First-principles data

Calculations on C22H16N2O in P1 with r2SCAN+rVV10 yield an electrons per atom (filled shells, N 2p) of 3.2 and a band centre from the valence band top (filled shells, N 2p) of -5.53 eV.
Calculations on PdAuSn$_{4}$ in P2$_{1}$/c with DFT (r2SCAN) yield an electrons per atom (filled shells, Pd 4d) of 9.3, a band centre from the Fermi level (filled shells, Pd 4d) of -3.49 eV, an electrons per atom (filled shells, Au 5d) of 9.6, a band centre from the Fermi level (filled shells, Au 5d) of -5.15 eV, an electrons per atom (filled shells, Sn 5s) of 1.6 and a band centre from the Fermi level (filled shells, Sn 5s) of -7.02 eV.
With DFT (r2SCAN), we obtain for Sc$_{6}$Bi$_{3}$As$_{2}$Te in C2/m a reflectance (450 nm) of 45 %, a reflectance (550 nm) of 42 %, a reflectance (633 nm) of 40 % and a reflectance (650 nm) of 40 %.
With DFT (r2SCAN), we obtain for MnFe$_{2}$ZnC in P4/mmm a states at the Fermi level per eV per atom of its element (Mn 3d) of 0.39, a states at the Fermi level per eV per atom of its element (Fe 3d) of 0.79, a states at the Fermi level per eV per atom of its element (Zn 3d) of 0.009 and a states at the Fermi level per eV per atom of its element (C 2p) of 0.16.
Calculations on Ba$_{2}$Mg$_{4}$Sn$_{3}$Ge in P$\bar{4}$m2 with DFT (r2SCAN) yield an electrons per atom (filled shells, Ge 4s) of 1.8, a band centre from the Fermi level (filled shells, Ge 4s) of -7.97 eV, an electrons per atom (filled shells, Ge 4p) of 3.5 and a band centre from the Fermi level (filled shells, Ge 4p) of -2.03 eV.
Calculations on MnGa$_{2}$Br$_{6}$Cl$_{2}$ in C2/m with r2SCAN+U+rVV10 yield an electron effective mass of 0.54 m_e.
Calculations on Na$_{2}$CuO$_{2}$ in Immm with r2SCAN shifted to the HSE06 gap yield a refractive index at 589 nm (along a) of 2.49, a refractive index at 589 nm (along b) of 1.80 and a refractive index at 589 nm (along c) of 1.99.
Calculations on V$_{6}$FeCo in P4/mmm with DFT (r2SCAN) yield a unscreened plasma energy of free electrons of 3.80 eV, a least unscreened plasma energy over polarisations of 3.65 eV, a lowest plasmon of 10.36 eV, a plasmonic quality −ε1/ε2 at 633 nm of 0.18, a sunlight absorbed by an opaque piece of 34 % and a daylight through a 10 nm film of 12 %.
With DFT (r2SCAN), we obtain for the 99Ru Mössbauer spectrum of Hf3NiRu2GaAl2 in Amm2 an isomer shift against Ru metal (Ru) of 0.07 mm/s, a quadrupole coupling (Ru) of 0.60 mm/s, a field gradient Vzz (Ru) of 7.71 ×10²¹ V/m² and a field gradient's asymmetry (Ru) of 0.21.
Calculations on InAl$_{2}$As$_{3}$ in Cc with r2SCAN+rVV10 shifted to the HSE06 gap yield a refractive index at long wavelengths of 2.99, an electronic permittivity of 8.94, a refractive index at 589 nm of 3.44, a birefringence at long wavelengths of 0.025, a birefringence at 589 nm of 0.044 and an onset of direct absorption at 1 per μm of 2.10 eV.
Calculations on Y$_{3}$Co$_{2}$Ag in P4/mmm with DFT (r2SCAN) (remark: metallic, and in good metals electrons carry most of the heat) yield a bulk over shear modulus of 1.79, a longitudinal sound speed of 4.43 km/s, a transverse sound speed of 2.50 km/s, a mean sound speed of 2.79 km/s, a Debye temperature of 301 K and a minimum lattice thermal conductivity of 0.69 W/(m K).
With DFT (r2SCAN), we obtain for ZnRhTeO6 in P-31c a mean spins with what they induce (Rh) of 1 μB.
Calculations on Co$_{2}$ZnAl in Fm$\bar{3}$m with DFT (r2SCAN) yield a reflectance (450 nm) of 48 %, a reflectance (550 nm) of 53 %, a reflectance (633 nm) of 57 % and a reflectance (650 nm) of 57 %.
With DFT (r2SCAN), we obtain for LaNiCuAs2 in I-4m2 a permittivity at 633 nm (ε1) of 2.1 and a permittivity at 633 nm (ε2) of 12.
With r2SCAN+SOC, we obtain for LiLaHf$_{2}$N$_{4}$ in Cmcm a valence spin splitting of 0.00 meV, a valence spin splitting coefficient α of 0.00 eV Å, a conduction spin splitting of 0.00 meV and a conduction spin splitting coefficient α of 0.00 eV Å.
With r2SCAN+rVV10, we obtain for C$_{12}$H$_{22}$Au$_{2}$Cl$_{6}$F$_{4}$P$_{2}$ in C2/m an elastic constant (C44) of 2.6 GPa, an elastic constant (C55) of 5.8 GPa, an elastic constant (C66) of 2.0 GPa, an elastic constant (C15) of 1.1 GPa, an elastic constant (C25) of 0.2 GPa and an elastic constant (C35) of -2.8 GPa.